DFT results

Compound & Symmetry & Case & Method & Remark & Result \\
\hline
low quartz (silica) & - & Hg on the Si site, spin magnetic moments of 0 and 1 μB in charge states 0 and -1, respectively, metastable in charge state -1 & DD-r2SCAN & - & acceptor ionization energy (0/−) 4.69 eV; (0/−) defect level below the bottom of the conduction band 5.89 eV \\
reaction Al(C2H5)(Cp)* → Al(Cp)* + C2H5* on Al-terminated γ-TiAl(110) & - & - & harmonic transition-state theory on RPBE//rev-vdW-DF2 & the saddle has no imaginary mode on a rigid slab & log10 kf(200 °C) in s⁻¹ 12.2; log10 kf(300 °C) in s⁻¹ 12.3; log10 kf(400 °C) in s⁻¹ 12.3; 300 °C reverse rate constant per site at unit coverages, log10(k/s⁻¹) 8.6 \\
the reaction acac* + CH3OH* → Hacac* + CH3O* on Ru(10-15) & - & Hacac: acetylacetone (enol), acac: acetylacetonate & rev-vdW-DF2 & - & oxygen-hydrogen distance in the activated complex (bond being broken) 1.47 Å; d(O–H) at the transition state for the incipient bond 1.08 Å; magnitude of the imaginary frequency at the transition state in the rigid-slab approximation 364 cm^-1; net Bader charge on the adsorbate in the activated complex -0.91 e; zero-point vibrational energy correction to the forward reaction barrier -0.09 eV \\
wurtzite Al₀.₆₇Sc₀.₃₃N with substitutional Ti (4.17% of cations) and substitutional C (4.17% of anions) & - & stress-free, Al₃₀Sc₁₆Ti₂C₂N₄₆ SQS supercell, one configuration & HSE06 & - & static dielectric constant perpendicular to c at fixed strain 9.72; εzz (static, z ∥ c) at constant strain 13.89 \\
amorphous In-Zn-O with In:Zn = 1:1 & - & O atom (bonded to 2 In and 2 Zn; 3.08 Å from the defect) at an O vacancy holding two H (charge +2; as one H on metal and a hydroxyl; the missing O was bonded to 2 In and 1 Zn; nearest metals Zn at 1.9 Å, In at 2.0 Å, In at 2.3 Å, In at 3.2 Å and In at 3.4 Å) & HSE06 on r2SCAN geometries & such values missed their lab check; a learned potential made the glass & electric quadrupole coupling constant C_Q of the O-17 nucleus -3.17 MHz \\
H-covered Si(111) surface, apart from the reacting sites & - & reaction Ga(CH3)3(g) → Ga(CH3)2* + CH3* (dissociative adsorption) at two neighbouring top atoms (bare Si and bare Si), 1.15 nm² simulation cell & r2SCAN+rVV10 & not checked against measurements & ΔE_ads before reaction (negative if bound) -0.48 eV; reaction energy ΔE, separated reactants → product -3.03 eV \\
monoclinic hafnium oxide & P2₁/c & Sn on the Hf site paired with H at an interstitial site, charge -1, atom: O with 2 Hf at 2.04 to 2.08 Å and 1 Sn at 2.15 Å, 2.1 Å from the defect & r2SCAN ΔSCF & such values missed their lab check & ΔEB(O 1s) relative to the same site in the perfect lattice -0.41 eV; O 1s core-level binding energy shift relative to the average over O sites in the perfect crystal -0.66 eV; initial-state contribution to the O 1s core-level shift relative to the same site in the perfect crystal -0.34 eV; final-state term of the O 1s CLS (referenced to the equivalent site in the defect-free bulk) -0.07 eV \\
clean TiN(100) & - & reaction Ru(EtCp)(dmpd) → Ru(dmpd)* + EtCp* (Ru(EtCp)(dmpd) = (2,4-dimethylpentadienyl)(ethylcyclopentadienyl)ruthenium), 10 Pa gas pressure, 1.16 nm² cell & transition-state theory on rev-vdW-DF2//r2SCAN+rVV10 & this method missed its lab check on sticking probabilities; a higher saddle may lie on the way; a lower path may exist; crowded by its periodic images; the product can fall back, so it assumes a further step that takes 1 s; with estimated vibrations & lg(r_net / s⁻¹) per site, competing pathways excluded, T = 150 °C -8.2; lg(r_net / s⁻¹) per site, competing pathways excluded, T = 250 °C -9.0; lg(r_net / s⁻¹) per site, competing pathways excluded, T = 350 °C -9.8; lg(r_net / s⁻¹) per site, competing pathways excluded, T = 450 °C -10.3 \\
C vacancy near the interface of SiO2 on 4H-SiC(11-20) & - & 0.8 Å into the 4H-SiC from interface 2, at a site bonded to 1 O + 3 Si & HISS & one site in one model; the defect moves or rebonds away from this site; includes a wider rearrangement of the stack; the same calculation in HSE06 missed its lab check & effective correlation energy U for defect charge q = +1 -0.20 eV; effective correlation energy U for defect charge q = 0 1.87 eV; effective correlation energy U for defect charge q = -1 -0.12 eV \\
clean NiAl(110) & - & N atom (bonded to 2 C and Sn, and to Al of the surface; N-C 1.47 Å, N-Sn 2.24 Å, N-surface Al 2.08 Å) of intact adsorbed Sn(NMe2)4, surface concentration Γ = 1.08 nm⁻² & r2SCAN+rVV10 & partly dissociated, with a bond stretched by over 18% & height relative to the topmost heavy atom of the surface before adsorption 2.3 Å \\
one In atom on free-standing monolayer 1H-WSe2 with two Se vacancies, one in each face and as close as they can be & - & - & HSE06+rVV10 on r2SCAN+rVV10 geometries & the same calculation in r2SCAN+rVV10 missed its lab check; the saddle is unconfirmed & energy of the transition state for crossing the sheet, with the free atom as zero 0.65 eV; transition-state energy for passing through the sheet, relative to an adatom on the pristine sheet 1.53 eV \\
the reaction Al(CH3)2ClF* → Al(CH3)2F* + Cl* on Al/Rh-terminated RhAl(110) & - & - & rev-vdW-DF2 & this method missed its lab check & forward activation barrier from the adsorbed reactant 0.37 eV \\
pyridine adsorbed on bare In0.5Ga0.5As(110) & - & coverage 0.69 per nm², intact & r2SCAN+rVV10 & the alloy is an ordered stand-in & sum of the net atomic Bader charges over the adsorbate 0.06 e; vacuum energy level shift on adsorption -0.93 eV \\
decomposition of surface-bound SiH₃SiHSiH₃ to surface-bound SiH₃SiH and SiH₃ on silicon-terminated C54-TiSi₂(111) & - & - & optB88-vdW//rev-vdW-DF2 & the same calculation in rev-vdW-DF2 missed its lab check; the saddle has no imaginary mode on a rigid slab & forward activation barrier from the adsorbed reactant 0.59 eV \\
gas-phase dissociation ZnEt(CF3)⁺ → Zn(CF3)⁺ + C2H5 & - & - & ωB97M-V//ωB97X-D3(BJ) & not checked against measurements & E_diss at 0 K 1.89 eV \\
aqueous Ti(OH)₂F-OTi(OH)₃ + H₂O₂ reaction (Ti–O cleaved, etchant O–O bond preserved, TiO₂ cluster model) & - & pathway with the entering group first bound to the metal, at 1 M etchant with 3 more explicit waters & PBE0-D3(BJ)/SMD//B3LYP-D4 & this method missed its lab check; in ωB97M-V/SMD it lies below a neighboring minimum, so is no barrier from that side; includes the metal's uptake of water; the metal may hold too few waters; forms with a further bridge, which can be much lower, were left out & ΔG‡(TS3) relative to separated reactants (Ti–O formation + 2 H transfers, 25 °C) -16.7 kJ/mol \\